Relaxed structures from a DFT study of atomic Cl adsorbed on Si-terminated IrSi(011) (axes b < a < c) precovered with 10.2 P per nm²

They can include metastable forms and reference structures, such as a clean host or a free molecule. Learned potentials proposed many of the starting structures, and made any amorphous part.

A slab (ClIr48P16Si48), relaxed in rev-vdW-DF2 with the first 48 atoms held:
113
Lattice="13.176 0 0 -5.5698 11.9409 0 0 0 25" pbc="T T F"
Si 6.923 2.416 6
Si -0.296 2.818 6
Si 2.237 5.401 6
Si 8.194 5.803 6
Si -2.449 8.386 6
Si 3.507 8.788 6
Si 6.04 11.371 6
Si -1.179 11.774 6
Ir 0.398 0.6 6.788
Ir 4.62 2.107 6.788
Ir 8.888 3.585 6.788
Ir -0.066 5.092 6.788
Ir 4.201 6.571 6.788
Ir 8.423 8.078 6.788
Ir -0.485 9.556 6.788
Ir 3.737 11.063 6.788
Ir 6.696 0.194 7.05
Ir 10.963 1.672 7.05
Ir 2.009 3.179 7.05
Ir 6.277 4.657 7.05
Ir -2.677 6.164 7.05
Ir 1.59 7.643 7.05
Ir 5.812 9.15 7.05
Ir -3.096 10.628 7.05
Si 2.703 0.961 7.837
Si 8.66 1.364 7.837
Si 11.193 3.947 7.837
Si 3.973 4.349 7.837
Si 6.506 6.932 7.837
Si -0.713 7.334 7.837
Si 1.82 9.917 7.837
Si 7.777 10.319 7.837
Si 12.434 0.724 8.916
Si 5.215 1.126 8.916
Si 7.747 3.709 8.916
Si 0.528 4.111 8.916
Si 3.061 6.694 8.916
Si 9.018 7.096 8.916
Si -1.625 9.68 8.916
Si 4.331 10.082 8.916
Ir 10.131 0.415 9.704
Ir 1.222 1.894 9.704
Ir 5.444 3.401 9.704
Ir 9.712 4.879 9.704
Ir 0.758 6.386 9.704
Ir 5.025 7.864 9.704
Ir -3.929 9.371 9.704
Ir 0.339 10.849 9.704
Ir -2.27 11.924 9.949
Ir 7.538 1.55 10.028
Ir -1.351 3.003 10.025
Ir 2.853 4.493 10.013
Ir 7.125 5.977 10.037
Ir -1.836 7.511 10.026
Ir 2.449 8.975 10.018
Ir 6.652 10.476 10.012
Si 9.56 2.66 10.691
Si -1.2 5.309 10.707
Si 4.877 5.608 10.736
Si 7.298 8.276 10.75
Si 0.17 8.645 10.715
Si 2.615 11.281 10.707
Si -4.509 11.597 10.749
Si 3.52 2.244 10.814
Si 0.149 1.996 11.84
Si 8.576 5.008 11.848
Si 1.317 5.455 11.811
Si 3.967 8.001 11.829
Si -3.367 8.47 11.846
Si -0.796 11.052 11.829
Si 5.169 11.414 11.831
Si 5.975 2.533 11.88
Ir 6.718 0.259 12.634
Ir 11.019 1.731 12.707
Ir 8.297 2.687 12.728
Ir 2.028 3.287 12.695
Ir -2.659 6.243 12.708
Ir 1.627 7.728 12.677
Ir -0.654 4.179 12.764
Ir 3.597 5.713 12.751
Ir -1.094 8.655 12.776
Ir 5.871 9.242 12.759
Ir 3.168 10.151 12.776
Ir -3.005 10.774 12.761
Ir 7.84 7.178 12.855
Ir 7.466 11.655 12.867
Ir 6.28 4.694 12.975
Ir 4.119 1.394 13.059
Si 9.072 0.505 13.618
Si 10.252 3.952 13.616
Si -0.315 6.492 13.62
Si 0.876 9.928 13.601
Si 1.786 1.036 13.734
Si 5.532 6.968 13.708
Si 8.235 9.477 13.697
Si 4.241 3.648 13.835
P 11.955 0.787 14.629
P 0.73 3.749 14.587
P 9.264 6.666 14.624
P 2.564 6.757 14.582
P 4.533 9.707 14.616
P -2.012 9.756 14.621
P 5.653 0.686 14.697
P 7.439 3.625 14.709
P 0.754 5.823 15.611
P -0.063 10.548 15.645
P 4.539 11.795 15.643
P 0.62 1.753 15.673
P 9.295 4.58 15.659
P 4.401 7.682 15.657
P -3.789 8.764 15.653
Cl 3.986 3.814 15.946
P 6.854 1.993 16.056

A slab (ClIr48P16Si48), relaxed in rev-vdW-DF2 with the first 48 atoms held:
113
Lattice="13.176 0 0 -5.5698 11.9409 0 0 0 25" pbc="T T F"
Si 6.923 2.416 6
Si -0.296 2.818 6
Si 2.237 5.401 6
Si 8.194 5.803 6
Si -2.449 8.386 6
Si 3.507 8.788 6
Si 6.04 11.371 6
Si -1.179 11.774 6
Ir 0.398 0.6 6.788
Ir 4.62 2.107 6.788
Ir 8.888 3.585 6.788
Ir -0.066 5.092 6.788
Ir 4.201 6.571 6.788
Ir 8.423 8.078 6.788
Ir -0.485 9.556 6.788
Ir 3.737 11.063 6.788
Ir 6.696 0.194 7.05
Ir 10.963 1.672 7.05
Ir 2.009 3.179 7.05
Ir 6.277 4.657 7.05
Ir -2.677 6.164 7.05
Ir 1.59 7.643 7.05
Ir 5.812 9.15 7.05
Ir -3.096 10.628 7.05
Si 2.703 0.961 7.837
Si 8.66 1.364 7.837
Si 11.193 3.947 7.837
Si 3.973 4.349 7.837
Si 6.506 6.932 7.837
Si -0.713 7.334 7.837
Si 1.82 9.917 7.837
Si 7.777 10.319 7.837
Si 12.434 0.724 8.916
Si 5.215 1.126 8.916
Si 7.747 3.709 8.916
Si 0.528 4.111 8.916
Si 3.061 6.694 8.916
Si 9.018 7.096 8.916
Si -1.625 9.68 8.916
Si 4.331 10.082 8.916
Ir 10.131 0.415 9.704
Ir 1.222 1.894 9.704
Ir 5.444 3.401 9.704
Ir 9.712 4.879 9.704
Ir 0.758 6.386 9.704
Ir 5.025 7.864 9.704
Ir -3.929 9.371 9.704
Ir 0.339 10.849 9.704
Ir 3.327 0.013 10.036
Ir 7.53 1.518 10.035
Ir -1.359 2.999 10.035
Ir 2.85 4.509 10.021
Ir 7.133 5.99 10.004
Ir -1.838 7.505 10.026
Ir 2.447 8.967 10.005
Ir 6.654 10.491 10.036
Si 3.5 2.308 10.736
Si 9.544 2.646 10.732
Si -1.196 5.301 10.722
Si 4.86 5.643 10.707
Si 7.298 8.287 10.716
Si 0.172 8.645 10.711
Si 2.591 11.266 10.738
Si -4.494 11.596 10.746
Si 0.133 2.008 11.835
Si 6.018 2.426 11.845
Si 8.626 4.993 11.821
Si 1.318 5.431 11.82
Si 3.944 7.999 11.824
Si -3.367 8.468 11.84
Si 5.123 11.433 11.838
Si -0.73 10.994 11.878
Ir 1.644 7.705 12.649
Ir 11.014 1.741 12.745
Ir 2.037 3.255 12.731
Ir 6.342 4.727 12.651
Ir -2.662 6.229 12.715
Ir 5.841 9.233 12.742
Ir 4.071 1.237 12.832
Ir 8.291 2.657 12.813
Ir -0.647 4.184 12.802
Ir 3.616 5.66 12.78
Ir 7.839 7.183 12.792
Ir -1.084 8.619 12.777
Ir 3.163 10.177 12.803
Ir -3.017 10.726 12.801
Ir 7.418 11.63 12.808
Ir 6.71 0.249 12.925
Si -0.298 6.479 13.636
Si 5.543 6.946 13.641
Si 9.082 0.503 13.705
Si 1.743 0.987 13.669
Si 4.396 3.538 13.659
Si 10.232 3.958 13.655
Si 8.194 9.463 13.671
Si 0.884 9.875 13.669
P 11.979 0.757 14.628
P 0.748 3.72 14.62
P 7.284 3.817 14.574
P 2.585 6.747 14.576
P 9.221 6.668 14.6
P 4.543 9.671 14.632
P -2.123 9.619 14.663
P 5.388 0.908 14.755
P 5.499 3.036 15.647
P 9.137 4.656 15.628
P 0.782 5.836 15.633
P 4.457 7.61 15.631
P -3.906 8.699 15.65
P 0.662 1.676 15.654
P -0.15 9.335 15.672
P 4.615 11.749 15.676
Cl 0.272 10.666 17.262

A slab (ClIr48P16Si48), relaxed in rev-vdW-DF2 with the first 48 atoms held:
113
Lattice="13.176 0 0 -5.5698 11.9409 0 0 0 25" pbc="T T F"
Si 6.923 2.416 6
Si -0.296 2.818 6
Si 2.237 5.401 6
Si 8.194 5.803 6
Si -2.449 8.386 6
Si 3.507 8.788 6
Si 6.04 11.371 6
Si -1.179 11.774 6
Ir 0.398 0.6 6.788
Ir 4.62 2.107 6.788
Ir 8.888 3.585 6.788
Ir -0.066 5.092 6.788
Ir 4.201 6.571 6.788
Ir 8.423 8.078 6.788
Ir -0.485 9.556 6.788
Ir 3.737 11.063 6.788
Ir 6.696 0.194 7.05
Ir 10.963 1.672 7.05
Ir 2.009 3.179 7.05
Ir 6.277 4.657 7.05
Ir -2.677 6.164 7.05
Ir 1.59 7.643 7.05
Ir 5.812 9.15 7.05
Ir -3.096 10.628 7.05
Si 2.703 0.961 7.837
Si 8.66 1.364 7.837
Si 11.193 3.947 7.837
Si 3.973 4.349 7.837
Si 6.506 6.932 7.837
Si -0.713 7.334 7.837
Si 1.82 9.917 7.837
Si 7.777 10.319 7.837
Si 12.434 0.724 8.916
Si 5.215 1.126 8.916
Si 7.747 3.709 8.916
Si 0.528 4.111 8.916
Si 3.061 6.694 8.916
Si 9.018 7.096 8.916
Si -1.625 9.68 8.916
Si 4.331 10.082 8.916
Ir 10.131 0.415 9.704
Ir 1.222 1.894 9.704
Ir 5.444 3.401 9.704
Ir 9.712 4.879 9.704
Ir 0.758 6.386 9.704
Ir 5.025 7.864 9.704
Ir -3.929 9.371 9.704
Ir 0.339 10.849 9.704
Ir 3.306 0.005 10.011
Ir 7.538 1.534 10.017
Ir -1.342 3.005 10.026
Ir 2.845 4.504 10.037
Ir 7.123 5.978 10.012
Ir -1.838 7.506 10.022
Ir 2.453 8.972 10.024
Ir 6.637 10.447 9.95
Si 3.461 2.311 10.733
Si 9.558 2.659 10.705
Si -1.19 5.308 10.688
Si 4.856 5.633 10.747
Si 7.287 8.278 10.745
Si 0.188 8.618 10.704
Si 2.634 11.269 10.712
Si -4.582 11.6 10.811
Si 6.009 2.49 11.827
Si 8.595 5.021 11.829
Si 1.348 5.401 11.846
Si 3.964 7.982 11.843
Si -3.387 8.431 11.836
Si -0.747 10.954 11.808
Si 5.218 11.405 11.828
Si 0.205 1.999 11.878
Ir 11.006 1.711 12.632
Ir 6.751 0.253 12.674
Ir 4.092 1.186 12.746
Ir -0.636 4.167 12.722
Ir -2.654 6.229 12.703
Ir 1.645 7.683 12.703
Ir -3.014 10.681 12.69
Ir 8.294 2.676 12.77
Ir 6.328 4.739 12.757
Ir 3.623 5.651 12.848
Ir -1.072 8.627 12.759
Ir 5.899 9.282 12.754
Ir 3.172 10.12 12.77
Ir 7.842 7.202 12.858
Ir 2.034 3.186 12.975
Ir 7.562 11.775 13.053
Si 9.062 0.503 13.597
Si 10.235 3.948 13.616
Si -0.318 6.474 13.613
Si 0.883 9.912 13.616
Si 4.41 3.471 13.705
Si 5.543 6.98 13.692
Si 8.223 9.509 13.728
Si 1.948 0.896 13.832
P 5.474 0.693 14.578
P 7.317 3.724 14.613
P 2.56 6.726 14.619
P 9.27 6.681 14.623
P -2.046 9.7 14.582
P 4.557 9.752 14.616
P 11.844 0.926 14.694
P 0.571 3.785 14.706
P 9.206 4.614 15.639
P 4.41 7.724 15.648
P -0.177 10.598 15.607
P 4.452 11.852 15.641
P 5.537 2.747 15.654
P 0.656 5.871 15.655
P -3.81 8.757 15.668
Cl 2.208 0.729 15.942
P -0.653 2.561 16.057

A slab (Ir48P16Si48), relaxed in rev-vdW-DF2 with the first 48 atoms held:
112
Lattice="13.176 0 0 -5.5698 11.9409 0 0 0 25" pbc="T T F"
Si 6.923 2.416 6
Si -0.296 2.818 6
Si 2.237 5.401 6
Si 8.194 5.803 6
Si -2.449 8.386 6
Si 3.507 8.788 6
Si 6.04 11.371 6
Si -1.179 11.774 6
Ir 0.398 0.6 6.788
Ir 4.62 2.107 6.788
Ir 8.888 3.585 6.788
Ir -0.066 5.092 6.788
Ir 4.201 6.571 6.788
Ir 8.423 8.078 6.788
Ir -0.485 9.556 6.788
Ir 3.737 11.063 6.788
Ir 6.696 0.194 7.05
Ir 10.963 1.672 7.05
Ir 2.009 3.179 7.05
Ir 6.277 4.657 7.05
Ir -2.677 6.164 7.05
Ir 1.59 7.643 7.05
Ir 5.812 9.15 7.05
Ir -3.096 10.628 7.05
Si 2.703 0.961 7.837
Si 8.66 1.364 7.837
Si 11.193 3.947 7.837
Si 3.973 4.349 7.837
Si 6.506 6.932 7.837
Si -0.713 7.334 7.837
Si 1.82 9.917 7.837
Si 7.777 10.319 7.837
Si 12.434 0.724 8.916
Si 5.215 1.126 8.916
Si 7.747 3.709 8.916
Si 0.528 4.111 8.916
Si 3.061 6.694 8.916
Si 9.018 7.096 8.916
Si -1.625 9.68 8.916
Si 4.331 10.082 8.916
Ir 10.131 0.415 9.704
Ir 1.222 1.894 9.704
Ir 5.444 3.401 9.704
Ir 9.712 4.879 9.704
Ir 0.758 6.386 9.704
Ir 5.025 7.864 9.704
Ir -3.929 9.371 9.704
Ir 0.339 10.849 9.704
Ir -1.851 7.476 9.95
Ir 7.538 1.525 10.044
Ir -1.356 3.001 10.028
Ir 2.856 4.514 10.029
Ir 7.137 5.997 10.012
Ir 2.426 8.963 10.008
Ir 6.66 10.498 10.032
Ir 3.336 0.024 10.05
Si 9.552 2.651 10.734
Si -1.193 5.305 10.731
Si 4.866 5.646 10.711
Si 7.318 8.295 10.712
Si 2.594 11.262 10.729
Si -4.486 11.602 10.742
Si 3.505 2.314 10.751
Si 0.107 8.632 10.805
Si 0.148 2.038 11.834
Si 6.035 2.459 11.849
Si 8.654 5.017 11.825
Si 1.335 5.462 11.825
Si 3.945 8.009 11.817
Si -3.272 8.49 11.838
Si 5.141 11.461 11.833
Si -0.695 11.022 11.894
Ir 2.056 3.277 12.735
Ir 6.358 4.741 12.664
Ir -2.603 6.292 12.709
Ir 1.671 7.726 12.675
Ir 5.859 9.244 12.708
Ir 11.039 1.765 12.752
Ir 8.33 2.698 12.828
Ir -0.629 4.212 12.829
Ir 3.635 5.677 12.79
Ir 7.858 7.176 12.772
Ir 3.198 10.202 12.802
Ir -3.001 10.74 12.792
Ir 7.436 11.65 12.802
Ir 6.753 0.309 12.913
Ir 4.09 1.247 12.861
Ir -0.974 8.714 13.032
Si 5.569 6.963 13.629
Si 8.18 9.471 13.628
Si 9.12 0.534 13.706
Si 1.755 1.013 13.659
Si 4.416 3.555 13.669
Si 10.258 3.997 13.664
Si -0.26 6.486 13.675
Si 0.981 9.988 13.698
P 12.006 0.771 14.63
P 0.776 3.727 14.633
P 7.299 3.842 14.587
P 9.247 6.707 14.589
P 2.617 6.762 14.595
P 4.591 9.682 14.622
P -2.304 9.754 14.749
P 5.432 0.907 14.774
P -0.289 9.253 15.452
P 9.148 4.714 15.628
P 4.508 7.635 15.629
P 0.691 1.674 15.656
P 5.515 3.05 15.655
P 0.832 5.838 15.66
P -4.046 8.715 15.664
P 4.648 11.756 15.672
